Computed values

Fe₂AlS₂ [I4/mmm] / hybrid DFT (HSE06) / density of states within about 0.2 eV of the Fermi level 0.179 states/eV per atom
In₃S₄ [Cmmm], uniaxial strain ε = -3% along [010] / DFT (PBEsol) (remark: doubtful) / energy relative to the unstrained cell 7.225 meV/atom
VBBiO [P4/nmm] / DFT (LDA) / density of states within about 0.2 eV of the Fermi level 0.502 states/eV per atom / spin polarisation near the Fermi level 36.12 % / largest spin moment on one atom 1.557 μB
Si₅Ge₆C [P3m1] / PET-OMat-S (machine-learned potential) / energy of formation 0.2 eV/atom
La6GeBi2 [Amm2] / r2SCAN+D3(BJ) / energy of formation -0.8 eV/atom
Ga₄BPAs₄ [Imm2] / hybrid DFT (HSE06) / lattice constant a 3.821 Å / lattice constant b 3.836 Å / lattice constant c 27.71 Å / density 5.073 g/cm³ / mean distance to the nearest neighbour 2.342 Å / shortest distance from Ga to its first shell of neighbours 2.364 Å
Cs₄Sr₂Cl₄IBr₃ [Amm2] / DFT (PBEsol) (remark: without LO-TO splitting) / top optical phonon 262 cm-1
ZrTeS₄ [P2/m] / PET-OMAD-S+D3(BJ) (machine-learned potential) / bulk modulus 43 GPa
AgAlSiO₄ [I-4] / DFT (r2SCAN) / mean electron mass 0.46 m_e
Pb₂ZnO₂Cl₂ [C2/m] / DFT (r2SCAN) / mean electron mass 0.45 m_e
CsPbSb [P6₃mc] / DFT (PBEsol) / bulk modulus 20 GPa
Rb₃SbO₄ [Imm2] / SevenNet-l3i5+D3(BJ) (machine-learned potential) / energy of formation -1.6 eV/atom